First-principles data

crystal & space group & theory & ΔE$_f$ [eV per atom] \\
\hline
RuGe & R-3m & AM05 & 0.15 \\
Zr$_3$SSe$_3$Te$_2$ & P3m1, trigonal & HSE06+D3(BJ) & -1.42 \\
MgCuTeF & P4/nmm & GGA-PBEsol & -1.34 \\
Zn$_2$PtCa & P4/mmm, tetragonal & BLYP & -0.51 \\
InYCO & P6$_3$mc, hexagonal & r²SCAN & -1.35 \\
MoWSSe$_3$ & Pmn2$_1$, orthorhombic & r2SCAN+rVV10 & -0.77 \\
AlGaInAs$_3$ & Cc, monoclinic & HSE & -0.48 \\
Mo$_3$VZr$_2$N$_6$ & P312, trigonal & PET-OMat-S (machine-learned potential) & -0.86 \\
SnInAgMg & P3m1, trigonal & GGA-PBEsol & -0.05 \\
In2Al3P2Sb3 & R3m & mBEEF & -0.29 \\
TaCu$_3$SSe$_3$ & R3m, rhombohedral & GGA-PBEsol & -0.52 \\
AuAgBa$_2$As$_2$ & P-6m2, hexagonal & PET-OMat-S (machine-learned potential) & -0.86 \\